formula, case, method, "closest H···Cu contact, H of the molecule to Cu of the surface [Å]", "vertical position of the precursor's Ru atom relative to the topmost non-hydrogen atom of the unperturbed layer, positive above [Å]", Q_Bader(adsorbate) [e]
bare Cu(111) surface, "bis(cyclopentadienyl)ruthenium adsorbed on a full inhibitor layer of acetylacetone (enol) (bound by Hacac → C5H7O2* + ½ H2; 2.7 per nm²), less one molecule per cell,, A = 1.48 nm² per cell", r²SCAN+rVV10, 2.68, 0.9, -0.05
"model native oxide of Cu: Cu₂O(100), bridging OH coverage 5.6 per nm²", "tricarbonyl(trimethylenemethane)ruthenium adsorbed on a full inhibitor layer of 3-hexyne (bound by hexyne + H* → C6H11*; 2.8 per nm²), less one molecule per cell,, A = 1.43 nm² per cell", r²SCAN+rVV10, 2.59, -0.5, -0.04